## amorphous SiO$_{2}$ containing 1.4 free OH per nm², top Si atom (originally bonded to 4 O) carrying 3 hfac (the surface has 3 H on its O atoms), 1.45 nm^2 surface supercell
r²SCAN+rVV10 results
remark: a state is an ion pair, not a neutral adsorbed molecule; a state may be metastable; another Si also takes a fifth neighbour, which the equation doesn't show; crowded by its periodic images; one patch of a glass that a learned potential made; the site is in a strained three-membered ring; the surface is metastable, as it has a lower form
outward relaxation of the Si atom: 1.94 Å
CN of Si to the surface (remaining bonds, excluding ligands): 0